Calculated properties

Nb5 Ti1 [Cmmm] by r2SCAN => lattice parameter along the a axis 4.643 Å, lattice parameter b 13.95 Å, lattice constant c 3.305 Å, ρ 7.947 g cm⁻³, ⟨dNN⟩ 2.829 Å, shortest Ti–neighbor distance in the first coordination shell 2.850 Å
Zn2As2O7 [C2/m], at 15 GPa by HSE06 => lattice parameter along the a axis 6.352 Å, lattice parameter b 8.135 Å, lattice constant c 4.681 Å, ρ 5.502 g cm⁻³, ⟨dNN⟩ 1.714 Å, mean Zn-site bond distance (CN = 6) 2.052 Å
Hf1 Mg1 Pd1 Zr1 [P4mm] by r2SCAN => lattice parameter along the a axis 3.273 Å, lattice constant c 7.436 Å, ρ 8.347 g cm⁻³, ⟨dNN⟩ 2.871 Å, mean bond length at the Hf site for 13-fold coordination 3.066 Å
Ni5GeSi [P4/mmm] by r2SCAN => lattice parameter along the a axis 3.618 Å, lattice constant c 6.135 Å, ρ 8.150 g cm⁻³, ⟨dNN⟩ 2.327 Å
Al1 O1 P1 Se3 [P1] by r2SCAN => lattice parameter along the a axis 5.503 Å, lattice parameter b 5.860 Å, lattice constant c 5.915 Å, ρ 3.541 g cm⁻³, ⟨dNN⟩ 1.920 Å, mean bond length at the Se site for 2-fold coordination 2.306 Å
La2 O4 Se1 Te1 Y2 [Amm2], ε_biax = -2% in the (001) plane by r2SCAN => lattice parameter along the a axis 5.509 Å, lattice parameter b 5.509 Å, lattice constant c 12.84 Å, ρ 6.189 g cm⁻³, ⟨dNN⟩ 2.485 Å, shortest Y–neighbor distance in the first coordination shell 2.228 Å
Cd1 O3 Sr2 [Imm2], ε_biax = +1.6% in the (001) plane by PBEsol => lattice parameter along the a axis 3.613 Å, lattice parameter b 14.96 Å, lattice constant c 3.515 Å, ρ 5.867 g cm⁻³, ⟨dNN⟩ 2.389 Å, shortest Cd–neighbor distance in the first coordination shell 2.388 Å
lithium niobite (LiNbO2) [P63/mmc], +1% [11-20] uniaxial strain by r2SCAN => lattice parameter along the a axis 2.904 Å, lattice constant c 10.40 Å, ρ 5.724 g cm⁻³, ⟨dNN⟩ 2.107 Å, shortest O–neighbor distance in the first coordination shell 2.099 Å, first-shell O bond distance (max.) 2.143 Å [measured: unstrained LiNbO2 (hexagonal, P63/mmc): a = 2.906, c = 10.447 Å (X-ray powder diffraction)]
At3 Cs2 Na1 [P-3m1] by HSE06 => lattice parameter along the a axis 5.275 Å, lattice constant c 13.37 Å, ρ 4.736 g cm⁻³, ⟨dNN⟩ 3.710 Å, mean bond length at the Na site for 6-fold coordination 3.493 Å
C1 Hf2 N4 [P-3m1], +2% [0001] uniaxial strain by HSE06 => lattice parameter along the a axis 3.485 Å, lattice constant c 8.158 Å, ρ 8.225 g cm⁻³, ⟨dNN⟩ 1.708 Å, shortest C–neighbor distance in the first coordination shell 1.226 Å, first-shell C bond distance (max.) 1.226 Å
Al2WO6 [P-31m], -1.2% biaxial strain in the (0001) plane by r2SCAN => lattice parameter along the a axis 4.698 Å, lattice constant c 4.313 Å, ρ 6.723 g cm⁻³, ⟨dNN⟩ 1.885 Å, shortest Al–neighbor distance in the first coordination shell 1.881 Å, first-shell Al bond distance (max.) 1.881 Å
HfPtSi [F-43m] by r2SCAN => lattice parameter along the a axis 6.063 Å, ρ 11.97 g cm⁻³, ⟨dNN⟩ 2.625 Å, shortest Hf–neighbor distance in the first coordination shell 2.625 Å, first-shell Hf bond distance (max.) 2.625 Å